LaTh4N5 in I4/m | optB86b-vdW | formation energy -1.71 eV/atom
LiGeSbTe3 in P3m1, #156 | r2SCAN+rVV10 | shear modulus 22 GPa | Young's modulus 56 GPa
barium yttrium oxide in Pnma, #62, temperature: 300 | HSE | lattice thermal conductivity in its best direction at 300 K by the Boltzmann equation in HSE06 8.13 W/(m K) | mean lattice thermal conductivity with one isotope of each element at 300 K by the Boltzmann equation in HSE06 4.99 W/(m K) | share of the heat-carrying phonons' scattering that is by four-phonon collisions at 300 K by the Boltzmann equation in HSE06 5.5 % | free path beyond which half of the heat is carried at 300 K by the Boltzmann equation in HSE06 26.5 nm | lattice thermal conductivity along a at 300 K by the Boltzmann equation in HSE06 3.69 W/(m K) | lattice thermal conductivity along b at 300 K by the Boltzmann equation in HSE06 8.13 W/(m K) [experiment: thermal conductivity = 3.1 W/(m K) (orthorhombic, 298 K)]
Hf4NiAs in I422, #97, (332) facet, NM calculation | r²SCAN | work function 3.99 eV